tetragonal As2 Ba1 Ir1 Ru1 [I-4m2, #119] by DFT-HSE06 -> mean density of states in a window of roughly ±0.2 eV centred on E_F 0.343 states/eV per atom
Y3FeAl3Sn2 [P-62m], neutral Y-on-Al antisite, 27-atom cell by DFT-r2SCAN -> average outward relaxation of the first-neighbor shell around the defect 0.084 Å, maximum host-atom displacement Δr_max 0.115 Å
stannite Cu2CdSnSe4, tin-site tantalum, substituted fraction x = 1/4 by DFT (LDA) (remark: doubtful) -> total spin moment m_s of the cell 0.251 Bohr magnetons, maximum site-projected spin moment 0.102 Bohr magnetons
tetragonal SrTiO3 [I4/mcm], Pb substituting for Ti, 1 in 8 by optB86b-vdW (remark: doubtful: it includes the strain energy of another functional's geometry) -> ΔE_sub 8.2 eV